Simulation summary

LDA run on ordered Mg₀.₅Cd₀.₅O (I4̄2d) (remark: doubtful: it includes the strain energy of another functional's geometry) finished: E_f = -2.0 eV/atom
PBEsol run on rubidium phosphide (Rb₃P) (P6₃/mmc) finished: E_f = -0.2 eV/atom